## trigonal HfSi5Ge6 [P3m1]
DFT (PBE) results
formation enthalpy: 0.14 eV per atom

## hexagonal TaAl5 [P6322]
r2SCAN meta-GGA results
formation enthalpy: -0.19 eV per atom

## tetragonal Ge2SiN4 [I-42d]
PET-OMAD-S+D3(BJ) (machine-learned potential) results
formation enthalpy: -0.59 eV per atom

## trigonal NbMoS4 [P-3m1]
r2SCAN+rVV10 results
remark: doubtful: it includes the strain energy of another functional's geometry
formation enthalpy: -1.11 eV per atom

## MnTiO3 [R3c]
DFT (PBEsol) results
remark: not the ground state
formation enthalpy: -2.44 eV per atom
lab value: MnTiO3 (R-3): formation enthalpy = -1358.5 kJ/mol (298 K)

## trigonal Sb3AlN3As [P3m1]
DFT (PBEsol) results
formation enthalpy: 0.09 eV per atom

## trigonal ordered ZnCl1.5Br0.5 [P3m1]
r2SCAN+D3(BJ) results
formation enthalpy: -1.31 eV per atom

## MnTe2 [Pa-3]
DFT-LDA results
remark: doubtful
formation enthalpy: -0.11 eV per atom
lab value: formation enthalpy = -30 kcal/mol (298 K)

## tetragonal GeInGaSe4 [I-4m2]
r2SCAN meta-GGA results
remark: doubtful: it includes the strain energy of another functional's geometry
formation enthalpy: -0.33 eV per atom

## rhombohedral Cr3MnSi4 [R3]
DFT (PBE) results
remark: doubtful
formation enthalpy: -0.33 eV per atom

## LaNbO4 [P-4m2]
PW91 results
remark: doubtful: it includes the strain energy of another functional's geometry
formation enthalpy: -2.85 eV per atom

## hexagonal ordered W0.25Mo0.75Se2 [P-6m2]
rVV10 results
formation enthalpy: -0.56 eV per atom